Computed values

We ran r²SCAN on an O atom (bonded to 2 In, 1 Ga and 1 Zn; 2.65 Å from the defect) at interstitial H (charge -1; as H on metal; nearest metals Ga at 1.6 Å, Ga at 2.5 Å, In at 2.7 Å, Ga at 3.2 Å and Ga at 3.8 Å) in low-density amorphous InGaZnO$_{4}$ (5.24 g/cm³) (remark: such values missed their lab check; a learned potential made the glass; usually not the lowest form at this charge) and found that its quadrupole coupling C_Q of ¹⁷O is 2.44 MHz and its field-gradient asymmetry η is 0.19.